1. Ag2VF6(001) surface in P4_2/mnm, No. 136, terminated by Ag over 2 F: r2SCAN+U isotropic surface stress f (tensile positive) 0.5 N/m
2. wurtzite aluminum nitride in P6_3mc, No. 186, vacancy–H complex (v_Al–H_i): HSE06 (remark: another spin is within 0.1 eV) M_tot (q = +1) 1 μ_B, M_tot (q = 0) 2 μ_B
3. CsHoCdTe3 in Cmcm, No. 63, missing Te atom, 8f position, fractional coordinates 0, 0.38, 0.54, synthesis conditions most favouring the defect: r2SCAN+rVV10 with HSE06 band edges (remark: further charges may be stable) E_f(q = +2, EF = E_VBM) 0.35 eV, E_f(q = +1, EF = E_VBM) 0.87 eV, E_f(q = 0, EF = E_VBM) 1.42 eV
4. MoMn2B4 in Immm, (001) surface, ending in Mn over B: r2SCAN vacuum work function 3.51 eV
5. WMoS4 in P-6m2, No. 187: r2SCAN+rVV10 mean atomic volume 18.1 Å3/atom
6. η-Ta2N3(001) surface, terminated by Ta over N: r2SCAN vacuum work function 3.92 eV
7. Sr4O(SeO3)Se2 in Pm, No. 6, F-on-O substitution, Wyck. 1b, frac. coords. 0.67 0.5 0.33: r2SCAN with HSE06 band edges (remark: further charges may be stable) number of singly occupied orbitals in the +1 charge state 0.00, number of singly occupied orbitals in the 0 charge state 1
8. o-MgB12C2(011) surface, terminated by 2 B over Mg: r2SCAN isotropic surface stress f (tensile positive) 0.5 N/m
9. Th2Pd2In(100) surface in P4/mbm, No. 127, terminated by a half-occupied layer of In over Pd: r2SCAN vacuum work function 3.97 eV
10. Ba4B2ON4(310) surface in Cmce, No. 64, terminated by N over Ba, from the bulk band edges: HSE06 electron affinity χ -0.97 eV
11. frankdicksonite (barium fluoride), O-on-F substitution: DD-RSH-CAM trap level Et − Ev (2+/+) 2.82 eV, trap depth Ec − Et (2+/+) 9.64 eV, trap level Et − Ev (+/0) 4.79 eV, trap depth Ec − Et (+/0) 7.68 eV, trap level Et − Ev (0/-) 7.82 eV, trap depth Ec − Et (0/-) 4.64 eV
12. Ho2Cu2In in P4/mbm, (201) surface, ending in Cu over Ho: r2SCAN γ_surf 1.18 J m⁻²
13. Ba2MgB6O12 in R-3, No. 148, missing B atom: r2SCAN with HSE06 band edges trap level Et − Ev (+/0) 2.33 eV, trap depth Ec − Et (+/0) 4.86 eV, trap level Et − Ev (0/-) 2.63 eV, trap depth Ec − Et (0/-) 4.56 eV, trap level Et − Ev (-/2-) 3.40 eV, trap depth Ec − Et (-/2-) 3.79 eV
14. KCu2NbSe4 in Ama2, No. 40, Cu on the K site, in the growth environment that most promotes this defect: r2SCAN+rVV10 with HSE06 band edges E_f(q = 0, EF = E_VBM) 1.13 eV, E_f(q = -1, EF = E_VBM) 3.23 eV, E_f(q = -2, EF = E_VBM) 6.06 eV
15. Y(SeO3)F in P2_1/m, No. 11, Zr-on-Y substitution: HSE06 trap level Et − Ev (+/0) 3.73 eV, trap depth Ec − Et (+/0) 1.76 eV, trap level Et − Ev (0/-) 3.74 eV, trap depth Ec − Et (0/-) 1.76 eV
16. BaAu2P4 in Fddd, No. 70, neutral missing P atom, P-rich: r2SCAN E_f (unrelaxed) 2.80 eV